## NaI (#139), strontium substitutional on sodium (Sr_Na), -1.2% (001) epitaxial strain, dopant fraction 1/16
DFT-PBEsol results
lattice parameter along the a axis: 4.466 Å
c-axis lattice parameter: 6.593 Å
mean distance between the dopant and its 6 nearest neighbours: 3.224 Å
volume change per atom: 2.427 %

## IrPtCu2Al8 (#21)
DFT-PBE results
lattice parameter along the a axis: 4.996 Å
b lattice parameter: 8.625 Å
c-axis lattice parameter: 8.654 Å

## C15 TaV2, titanium substitutional on tantalum (Ti_Ta), 1 of 8 replaced
DFT-PBEsol results
lattice parameter along the a axis: 7.046 Å
mean distance between the dopant and its 16 nearest neighbours: 2.949 Å
volume change per atom: -0.255 %

## Hf3CN2 (#164), oxygen substitutional on carbon (O_C), 1 of 4 replaced
DFT-PBE results
lattice parameter along the a axis: 3.235 Å
c-axis lattice parameter: 7.883 Å
mean distance between the dopant and its 6 nearest neighbours: 2.343 Å
volume change per atom: -0.608 %

## CdHgSe2 (#115)
DFT-PBEsol results
lattice parameter along the a axis: 4.333 Å
c-axis lattice parameter: 6.103 Å

## RhCo (#38), manganese substitutional on cobalt (Mn_Co), -1.2% (10-10) epitaxial strain, dopant fraction 1/16
DFT-PBEsol results
lattice parameter along the a axis: 4.088 Å
b lattice parameter: 2.588 Å
c-axis lattice parameter: 4.575 Å
mean distance between the dopant and its 12 nearest neighbours: 2.586 Å
volume change per atom: 0.014 %

## MgZnO2 (R-3m)
DFT-r2SCAN results
lattice parameter along the a axis: 2.996 Å
c-axis lattice parameter: 29.35 Å

## TaW3Si8 (P4/mmm), Mo substituting for W (site 2 of 2), 1 in 6
DFT-r2SCAN results
lattice parameter along the a axis: 4.560 Å
c-axis lattice parameter: 7.893 Å
mean distance between the dopant and its 10 nearest neighbours: 2.634 Å
volume change per atom: -0.013 %

## GeSb2SeTe3, Cl substituting for Te (next to 3 Ge and 3 Sb) in a sheet, 1 in 12
DFT-PBEsol results
lattice parameter along the a axis: 4.133 Å
thickness t measured between outermost atomic centres: 10.65 Å
mean distance between the dopant and its 6 nearest neighbours: 3.089 Å
relative change in area per atom: -0.312 %

## BiSbSTe2, lead substitutional on bismuth (Pb_Bi) in a sheet, 1 of 4 replaced
DFT-PBE results
lattice parameter along the a axis: 4.231 Å
b lattice parameter: 7.372 Å
thickness t measured between outermost atomic centres: 7.021 Å
mean distance between the dopant and its 6 nearest neighbours: 3.053 Å
relative change in area per atom: 0.355 %

## Zr2S3Se (#156)
PBE+D3(BJ) results
lattice parameter along the a axis: 3.660 Å
c-axis lattice parameter: 11.72 Å

## Ti4GaAl3 (#47)
DFT-PBE results
lattice parameter along the a axis: 2.825 Å
b lattice parameter: 5.639 Å
c-axis lattice parameter: 8.088 Å
D_calc: 4.410 g/cm^3
nearest-neighbor distance averaged over all atoms: 2.817 Å
average bond length from Ti to its 12 closest atoms: 2.835 Å

## wurtzite AlN
DFT-PBE results
lattice parameter along the a axis: 3.128 Å
c-axis lattice parameter: 5.015 Å
D_calc: 3.203 g/cm^3
nearest-neighbor distance averaged over all atoms: 1.901 Å
minimum interatomic distance: 1.901 Å
experimental value: a = 3.112 Å (wurtzite), density 3.26 g/cm³ (hexagonal, theoretical)

## W2S3Se (#156), phosphorus substitutional on selenium (P_Se), 1 of 4 replaced
PBE+D3(BJ) results
lattice parameter along the a axis: 3.187 Å
c-axis lattice parameter: 12.09 Å
mean distance between the dopant and its 3 nearest neighbours: 2.417 Å
volume change per atom: -1.315 %

## FeCoO4, vanadium substitutional on iron in a sheet, 1 of 6 replaced
DFT (LDA) results
lattice parameter along the a axis: 2.764 Å
b lattice parameter: 4.756 Å
thickness t measured between outermost atomic centres: 2.017 Å
mean distance between the dopant and its 6 nearest neighbours: 1.884 Å
relative change in area per atom: 0.202 %

## NaLiMn2S4 (Pmm2), As substituting for S (site 1 of 4), 6.25% As
DFT-PBE results
remark: not the ground state
lattice parameter along the a axis: 3.500 Å
b lattice parameter: 5.255 Å
c-axis lattice parameter: 7.723 Å
mean distance between the dopant and its 2 nearest neighbours: 2.446 Å
volume change per atom: 0.766 %

## TaWSi4 (#12)
DFT-PBE results
lattice parameter along the a axis: 8.665 Å
b lattice parameter: 3.260 Å
c-axis lattice parameter: 6.525 Å
D_calc: 9.274 g/cm^3
nearest-neighbor distance averaged over all atoms: 2.652 Å
conventional unit-cell parameter β: 112.0 deg

## ZrTiMoN3 (#6)
DFT-r2SCAN results
lattice parameter along the a axis: 5.461 Å
b lattice parameter: 3.069 Å
c-axis lattice parameter: 7.625 Å
D_calc: 7.200 g/cm^3
nearest-neighbor distance averaged over all atoms: 2.107 Å
conventional unit-cell parameter β: 90.78 deg

## GeSi11 (#25), magnesium substitutional on silicon (Mg_Si) (site 2 of 7), 1 of 22 replaced
DFT-r2SCAN results
lattice parameter along the a axis: 3.815 Å
b lattice parameter: 11.83 Å
c-axis lattice parameter: 5.514 Å
mean distance between the dopant and its 4 nearest neighbours: 2.766 Å
volume change per atom: 2.138 %

## VNbSe4 (#10)
PBE+D3(BJ) results
lattice parameter along the a axis: 5.861 Å
b lattice parameter: 3.385 Å
c-axis lattice parameter: 6.014 Å
D_calc: 6.397 g/cm^3
nearest-neighbor distance averaged over all atoms: 2.516 Å
conventional unit-cell parameter β: 90.03 deg

## hcp In (P63/mmc)
DFT-r2SCAN results
lattice parameter along the a axis: 3.409 Å
c-axis lattice parameter: 5.286 Å

## bcc Fe, manganese at a substitutional site (Mn_Fe), 1 of 32 replaced
DFT-PBEsol results
lattice parameter along the a axis: 2.787 Å
mean distance between the dopant and its 8 nearest neighbours: 2.405 Å
volume change per atom: -0.009 %

## CdZnS2 (#160)
DFT-r2SCAN results
lattice parameter along the a axis: 3.967 Å
c-axis lattice parameter: 19.71 Å
D_calc: 4.485 g/cm^3
nearest-neighbor distance averaged over all atoms: 2.385 Å
minimum interatomic distance: 2.321 Å

## zinc-blende InP
DFT-PBEsol results
lattice parameter along the a axis: 5.874 Å
D_calc: 4.779 g/cm^3
nearest-neighbor distance averaged over all atoms: 2.543 Å
minimum interatomic distance: 2.543 Å
experimental value: a = 5.87 Å (cubic, single crystal), density 4.79 g/cm³ (theoretical density)

## RuCo2NiSi8 (#10)
DFT-PBE results
lattice parameter along the a axis: 6.701 Å
b lattice parameter: 3.831 Å
c-axis lattice parameter: 6.715 Å
D_calc: 5.147 g/cm^3
nearest-neighbor distance averaged over all atoms: 2.327 Å
conventional unit-cell parameter β: 109.9 deg

## VTaC2 (#141), tungsten substitutional on tantalum (W_Ta), 1 of 8 replaced
DFT-PBEsol results
lattice parameter along the a axis: 4.304 Å
c-axis lattice parameter: 8.560 Å
mean distance between the dopant and its 6 nearest neighbours: 2.148 Å
volume change per atom: -0.559 %

## Ru2PSb (#31)
DFT-PBE results
lattice parameter along the a axis: 3.141 Å
b lattice parameter: 6.465 Å
c-axis lattice parameter: 6.269 Å

## VMoC (I-4m2)
DFT-PBEsol results
lattice parameter along the a axis: 4.155 Å
c-axis lattice parameter: 8.065 Å

## W3MoSe6Te2 (#25)
PBE+D3(BJ) results
lattice parameter along the a axis: 3.337 Å
b lattice parameter: 13.11 Å
c-axis lattice parameter: 5.764 Å

## Hf2Sn2S3Se5 (#6), tellurium substitutional on selenium (Te_Se) (site 2 of 5), 1 of 10 replaced
r²SCAN+D3(BJ) results
lattice parameter along the a axis: 6.592 Å
b lattice parameter: 3.723 Å
c-axis lattice parameter: 12.39 Å
mean distance between the dopant and its 3 nearest neighbours: 2.885 Å
volume change per atom: 2.041 %

## CdSnSb2 (#160)
DFT-PBEsol results
lattice parameter along the a axis: 4.622 Å
c-axis lattice parameter: 22.27 Å
D_calc: 5.739 g/cm^3
nearest-neighbor distance averaged over all atoms: 2.782 Å
minimum interatomic distance: 2.731 Å

## A15 Ti3Au, copper substitutional on gold (Cu_Au), 1 of 8 replaced
DFT-r2SCAN results
lattice parameter along the a axis: 5.077 Å
mean distance between the dopant and its 12 nearest neighbours: 2.816 Å
volume change per atom: -0.709 %